{"compound": "Si(100)-(2×1), with one Cl on each dimer atom", "system": "F atom (in C2HF3O2; bonded to C; one of 3 alike) of reacted CF3COOH (inserted into a surface Si-Si bond), coverage 0.85 per nm²", "method": "HSE06 ΔSCF on r2SCAN+rVV10 geometries", "remark": "not checked against measurements; other products may be lower", "F 1s core-level shift (CLS) from the line of F bound to C in gas-phase CF3COOH [eV]": -1.46}
{"compound": "dehydrated a-SiO2 (strained, exposed Si sites, 1.4 free OH nm⁻²)", "system": "F atom (bonded to Si of the surface) of reacted SiF4 (split into F3Si (on O) and F (on Si)), surface concentration Γ = 0.69 nm⁻²", "method": "HSE06 ΔSCF on r2SCAN+rVV10 geometries", "remark": "not checked against measurements; one small patch, and a learned potential made the glass; the surface is metastable, as it has a lower form; other products may be lower", "F 1s core-level shift (CLS) from the line of F bound to Si in gas-phase SiF4 [eV]": -1.82}
{"compound": "monoclinic HfO2", "system": "F-Sn pair (FO–SnHf), charge +1, on the O site with 3 Hf at 2.04 to 2.14 Å, atom: F with 2 Hf at 2.13 to 2.16 Å, 1 Sn at 2.35 Å and 4 O at 2.50 to 2.72 Å, part of the defect", "method": "PBEsol ΔSCF on r2SCAN geometries", "remark": "such values missed their lab check, which had only other elements", "ΔE_B(F 1s) relative to F_O (q = +1) [eV]": -0.23}
{"compound": "bare α-Al2O3(0001)", "system": "F atom (bonded to C, and to Al of the surface) of intact adsorbed octafluorocyclobutane, coverage 0.73 per nm²", "method": "PBEsol ΔSCF on r2SCAN+rVV10 geometries", "remark": "not checked against measurements; less sure, as electrons probably drifted into a level that the hole pulls down", "F 1s core-level shift (CLS) from the line of F bound to C in gas-phase C4F8 [eV]": 0.12}
{"compound": "bare a-InGaZnO4", "system": "F atom (bonded to C; one of 2 alike) of intact adsorbed CF2, surface concentration Γ = 0.86 nm⁻²", "method": "HSE06 ΔSCF on r2SCAN+rVV10 geometries", "remark": "not checked against measurements; one small patch, and a learned potential made the glass; at best metastable, as a reacted form is lower; a bond of the surface opens", "F 1s core-level shift (CLS) from the line of F bound to C in gas-phase CF2 [eV]": -4.18}